{"formula": "2H-aluminum nitride", "case": "Zn_Al-Ca_Al pair, ground-state structure at each charge state q", "xc": "DFT-HSE06", "remark": "not checked against measurements", "hydrostatic strain-induced shift in formation energy for charge state q = 0 at ΔV/V = -1.5% [meV]": 312, "hydrostatic strain-induced shift in formation energy for charge state q = 0 at ΔV/V = +1.5% [meV]": -309, "formation energy at -2% (001) biaxial strain relative to the unstrained crystal, q = 0 [meV]": 703, "formation energy at +2% (001) biaxial strain relative to the unstrained crystal, q = 0 [meV]": -776, "ΔE_form (-1% strain, uniaxial stress ∥ [100], q = 0, most stable orientation) [meV]": 124, "ΔE_form (+1% strain, uniaxial stress ∥ [100], q = 0, most stable orientation) [meV]": -140}
{"formula": "2H-WSe2 (P63/mmc) with a substitutional Os_W density of 6.7×10²⁰ cm⁻³ (4.17% of the W sublattice)", "case": "bulk van der Waals crystal, ordered neutral dopants, lattice fixed at undoped-host r2SCAN+rVV10 values, mm2 (C2v) site, without spin-orbit coupling", "xc": "LAK on r²SCAN+rVV10 geometries", "remark": "not checked against measurements", "computed average in-gap impurity band energy relative to the VBM [eV]": 0.52, "computed in-gap impurity band minimum (energy above the VBM) [eV]": 0.39, "computed upper edge of the in-gap impurity band relative to the VBM [eV]": 0.59, "electron occupancy of the impurity band in the bandgap [%]": 100, "weight of the in-gap impurity states on the Os site [%]": 22, "total projected weight of the in-gap impurity states on Os's neighbors [%]": 11}
{"formula": "bare Rh(111) surface", "case": "ordered monolayer of the carboxylic acid C7HF5O2 (R-COOH → RCOO* + ½ H2, R = pentafluorophenyl), areal density 4.02 nm⁻², 2-molecule supercell", "xc": "optB88-vdW on rev-vdW-DF2 geometries", "remark": "not checked against measurements", "monolayer formation energy per molecule from the uncoated substrate and the vapor (negative values favorable) [eV]": -1.71}
{"formula": "RuSi", "sg": "Pm-3m", "case": "in uniaxial strain normal to (111), lateral lattice held", "xc": "DFT-r2SCAN", "remark": "past the first instability in r2SCAN", "volume change at 9% tensile strain [%]": 9.0, "volume change at 12% tensile strain [%]": 12.0, "volume change at 15% tensile strain [%]": 15.0, "volume change at 18% tensile strain [%]": 18.0, "volume change at 21% tensile strain [%]": 21.0, "volume change at 24% tensile strain [%]": 24.0}
{"formula": "As-doped ZnO (P63mc, 1.39% of Zn sites substituted, 5.9×10²⁰ cm⁻³)", "case": "neutral dopants repeated periodically, r2SCAN lattice constants of the undoped host, site symmetry m (Cs), SOC neglected", "xc": "DFT-r2SCAN", "remark": "not checked against measurements; another form is close in energy, and other methods may prefer it", "EF − EC [eV]": 0.752}
{"formula": "gaseous SiH2F2", "case": "name: difluorosilane", "xc": "binary-encounter-Bethe (BEB) theory on G0W0 levels//ωB97X-D3(BJ)", "remark": "not checked against measurements", "electron energy at which the ionization cross section peaks [eV]": 98}
{"formula": "amorphous Ga-Zn-O with Ga:Zn = 1:5", "case": "O atom (of a hydroxyl; neighbours Ga at 1.89 Å (which has 4 O), Zn at 1.96 Å (4 O); H at 0.988 Å; 0.99 Å from the defect) at interstitial H (charge +1; as a hydroxyl; nearest metals Ga at 2.3 Å, Zn at 2.6 Å, Ga at 2.7 Å, Zn at 2.9 Å and Zn at 3.1 Å)", "xc": "r²SCAN with half a core hole", "remark": "such values missed their lab check; a learned potential made the glass", "oxygen K-edge absorption threshold shift ΔE relative to the same atom in the absence of the defect [eV]": 1.96, "shift in the center of gravity of the O K-edge absorption relative to the same atom without the defect [eV]": 1.22}
{"formula": "zinc blende silicon carbide", "case": "Na_C, +2 charge state, 1 unpaired spin, Na displaced from the lattice site, 1×10²⁰ defects per cm³, at 300 K, within the relaxation time approximation, without phonon-carrier scattering", "xc": "PBEsol (partly with r²SCAN force constants) + T-matrix and Boltzmann transport", "remark": "the same calculation in r2SCAN missed its lab check on dopants that give free carriers; the defect's scattering is probably a little low; leaves out scattering by the defect's spin or reorientation; from a small supercell, whose images affect the defect strongly; rough, as an atom is too loosely held to be harmonic", "frequency at which the cumulative κL reaches 50% of its total [THz]": 2.2, "phonon MFP at 50% thermal conductivity accumulation [nm]": 1300}